First-principles data

| compound | case | method | remark | ground-state Bader charge of Ir [e] | final-state Bader charge of Ir, including the core-hole charge [e] |
|---|---|---|---|---|---|
| adsorbate-free Ir(111) | surface Ir atom (bonded to 9 Ir, and to As of the adsorbate; 0.1 Å above the adsorbate-free surface's top heavy atom) beside reacted AsH3 (split into As (on Ir) and 3 × H (on Ir)), at a coverage of 0.98/nm² | r2SCAN on r2SCAN+rVV10 geometries | other products may be lower | -0.14 | -0.29 |